Calculated properties

1. Li2HfBr6 (space group P-31m): r2SCAN+SOC spin-orbit-induced spin splitting in the valence band 0.00 meV, spin-splitting parameter α of the valence band 0.00 eV Å, magnitude of the conduction-band spin splitting 0.00 meV, k-linear conduction-band spin-splitting coefficient 0.00 eV Å
2. Ga2O3 (space group Ia-3): r2SCAN+SOC spin-orbit-induced spin splitting in the valence band 0.00 meV, spin-splitting parameter α of the valence band 0.00 eV Å, magnitude of the conduction-band spin splitting 0.00 meV, k-linear conduction-band spin-splitting coefficient 0.00 eV Å
3. RbKZn2P2 (space group P-3m1): r2SCAN+SOC spin-orbit-induced spin splitting in the valence band 0.00 meV, spin-splitting parameter α of the valence band 0.00 eV Å, magnitude of the conduction-band spin splitting 0.00 meV, k-linear conduction-band spin-splitting coefficient 0.00 eV Å
4. YInSe3 (space group P2_1/m): r2SCAN+SOC spin-orbit-induced spin splitting in the valence band 0.00 meV, spin-splitting parameter α of the valence band 0.00 eV Å, magnitude of the conduction-band spin splitting 0.00 meV, k-linear conduction-band spin-splitting coefficient 0.00 eV Å
5. Mg2In2Se4S (space group P-3m1): r2SCAN+SOC spin-orbit-induced spin splitting in the valence band 0.00 meV, spin-splitting parameter α of the valence band 0.00 eV Å, magnitude of the conduction-band spin splitting 0.00 meV, k-linear conduction-band spin-splitting coefficient 0.00 eV Å
6. K2AgAl3F12 (space group R-3m): r2SCAN+SOC spin-orbit-induced spin splitting in the valence band 0.00 meV, spin-splitting parameter α of the valence band 0.00 eV Å, magnitude of the conduction-band spin splitting 0.00 meV, k-linear conduction-band spin-splitting coefficient 0.00 eV Å
7. Rb2Cu2SeS (space group Amm2): r2SCAN+SOC spin-orbit-induced spin splitting in the valence band 0.00 meV, spin-splitting parameter α of the valence band 0.06 eV Å, magnitude of the conduction-band spin splitting 0.00 meV
8. PbAs2Se4 (space group R-3m): r2SCAN+SOC spin-orbit-induced spin splitting in the valence band 0.00 meV, spin-splitting parameter α of the valence band 0.00 eV Å, magnitude of the conduction-band spin splitting 0.00 meV, k-linear conduction-band spin-splitting coefficient 0.00 eV Å
9. (NH3)2·H2O (space group P2_1/c): r2SCAN+SOC spin-orbit-induced spin splitting in the valence band 0.00 meV, spin-splitting parameter α of the valence band 0.00 eV Å, magnitude of the conduction-band spin splitting 0.00 meV, k-linear conduction-band spin-splitting coefficient 0.00 eV Å
10. Rb2SrCl6 (space group C2/m): r2SCAN+SOC spin-orbit-induced spin splitting in the valence band 0.00 meV, spin-splitting parameter α of the valence band 0.00 eV Å, magnitude of the conduction-band spin splitting 0.00 meV, k-linear conduction-band spin-splitting coefficient 0.00 eV Å
11. LuZn3GaO6 (space group R3m): r2SCAN+SOC spin-orbit-induced spin splitting in the valence band 0.00 meV, spin-splitting parameter α of the valence band 0.06 eV Å, magnitude of the conduction-band spin splitting 0.00 meV
12. Cs2CdH4 (space group Pnma): r2SCAN+SOC spin-orbit-induced spin splitting in the valence band 0.00 meV, spin-splitting parameter α of the valence band 0.00 eV Å, magnitude of the conduction-band spin splitting 0.00 meV, k-linear conduction-band spin-splitting coefficient 0.00 eV Å